Computed values

* (101) face of alpha-cristobalite SiO2 carrying 4.9 hydroxyls per square nanometre as single silanols, Co atom (in CHCoO2; bonded to 2 O and C, and to 2 O of the surface) of the adsorbed product of the step O-Co(C5H5)* + HCOOH → O-Co(O2CH)* + CpH (earlier: CoCp2 binds at O-H and loses Cp as CpH), adsorbate coverage of 0.61 per nm²: PBEsol ΔSCF on r²SCAN+rVV10 geometries (remark: not checked against measurements; the product may have lower forms; less sure, as electrons probably drifted into a level that the hole pulls down; about the mean of a spin-split line; functionals disagree widely; less sure for a transition metal in a compound) Co 2p3/2 chemical shift referenced to Co bonded to 7 C in gaseous cyclopentadienylcobalt dicarbonyl 0.45 eV